{"formula": "IrPa3Sr8F44", "sg": "P1", "xc": "HSE06", "calculated least direct gap [eV]": 2.84}
{"formula": "Sc3YO6", "sg": "P2_1/m", "xc": "SCAN", "net magnetic moment [μB per atom]": 0.00}
{"formula": "IrNi3Si2", "sg": "Pmc2_1", "xc": "r²SCAN", "bulk modulus [GPa]": 239}
{"formula": "CrGaTeO6", "sg": "P4_2nm", "xc": "r²SCAN+rVV10", "electrons' distance to the next band at their edge [eV]": 0.92, "holes' least distance to the next band, among the states near their edge [eV]": 0.16, "hole mass in the lightest direction [mₑ]": 3.89, "distance from the holes' edge to the other spin's [eV]": 0.00, "holes' distance to the next band at their edge [eV]": 0.60}
{"formula": "Ho4Te3S4", "sg": "C2/m", "xc": "r²SCAN+rVV10", "bulk modulus [GPa]": 59}
{"formula": "Ir4Na3Ge4", "sg": "I-43m", "xc": "PBEsol", "net magnetic moment [μB per atom]": 0.00}
{"formula": "Zr3Mg5", "sg": "P4/mmm", "xc": "r²SCAN", "net magnetic moment [μB per atom]": 0.00}
{"formula": "(010) ZnSiO3 surface", "sg": "Cmme", "xc": "the study of adsorption in HSE06+D4 (starting from r²SCAN's structures)", "adsorption energy of OH by HSE06+D4 [eV]": 2.26}
{"formula": "Bi4Pb7Se13", "sg": "C2/m", "xc": "r²SCAN", "shear modulus [GPa]": 19, "Young's modulus [GPa]": 48}
{"formula": "Pd20Te7", "sg": "R-3", "xc": "RPBE", "remark": "−0.44 eV on another face", "adsorption energy of S by RPBE [eV]": -1.077}
{"formula": "Fe8MnHf3", "sg": "P3m1", "case": "neutral vacant Fe site (Vac_Fe), Fe-rich", "xc": "r²SCAN", "formation energy [eV]": 2.29}
{"formula": "Mo3Ta2Si", "sg": "P6_3/mmc", "xc": "r²SCAN+rVV10", "shear modulus [GPa]": 111, "Young's modulus [GPa]": 290}
{"formula": "CaHfP2O8", "sg": "C2/m", "xc": "an optimally tuned hybrid (PBE-based)", "tuned share of exact exchange at short range [%]": 36.8, "spread of the Wannier function that it's tuned on [Å²]": 0.94}
{"formula": "YPr7Cs24Sb16O48", "sg": "P-3m1", "xc": "HSE06", "remark": "4f levels left out", "calculated band gap [eV]": 3.95}
{"formula": "Fe3Zr2Si", "sg": "Cmcm", "xc": "r²SCAN", "formation energy [eV per atom]": -0.43}
{"formula": "(001) Be12Mo surface", "sg": "I4/mmm", "xc": "r²SCAN", "surface energy [J/m²]": 2.57}
{"formula": "Hg2CdTe3", "sg": "Cc", "case": "interstitial Br", "xc": "the study of a defect (r²SCAN+rVV10, against HSE06's band edges)", "defect's formation energy in mid-gap, under the growth that favours it [eV]": 1.44, "interstitial's formation energy in mid-gap, from its element [eV]": 0.36}
{"formula": "hatchite (PbAgTlAs2S5)", "xc": "G0W0 from r²SCAN (with r²SCAN's spin-orbit coupling added)", "calculated least direct gap by G0W0 with spin-orbit coupling [eV]": 2.39, "calculated excess of the least direct gap over the band gap by G0W0 with spin-orbit coupling [eV]": 0.22}
{"formula": "eta-Cr3Nb3C", "xc": "PBEsol", "net magnetic moment [μB per atom]": 0.00}
{"formula": "(0001) TaNaS2 surface", "sg": "P6_3/mmc", "xc": "r²SCAN", "surface energy [J/m²]": 0.75}
{"formula": "SnAg3Mg", "sg": "R-3m", "xc": "r²SCAN+rVV10", "density [g/cm³]": 8.34, "cohesive energy [eV/atom]": 3.01, "states at Fermi level [per eV per atom]": 0.21}
{"formula": "MoUO6", "sg": "P2_1/c", "xc": "r²SCAN+rVV10", "net magnetic moment [μB per atom]": 0.00}
{"formula": "Gd8InAl7O24", "sg": "P-1", "case": "(02-3) surface", "xc": "r²SCAN", "ionization potential [eV]": 6.45}
{"formula": "Hf2MoIn", "sg": "Fm-3m", "case": "(210) surface", "xc": "r²SCAN", "work function [eV]": 3.98}